DFT results

r2SCAN+rVV10 predicts that antipolar orthorhombic (Pbca) ZrO2 with Ga on 12.5% of the cation sites and Nb on 12.5% of the cation sites (stress-free, one quasi-random Zr24Ga4Nb4O64 cell) (remark: not checked against measurements) has a total energy difference with respect to the monoclinic polymorph of 53.9 meV per formula unit.
DFT-LDA gives Al/P co-doped tetragonal Hf₀.₅Zr₀.₅O₂ (P42/nmc) with 9.38% Al and 9.38% P on the cation sites (stress-free, one quasi-random Hf13Zr13Al3P3O64 cell) (remark: the same calculation in r2SCAN+rVV10 missed its lab check; the tetragonal cell is distorted, and is tetragonal only on average) a total energy difference with respect to the monoclinic polymorph of -85.1 meV per formula unit.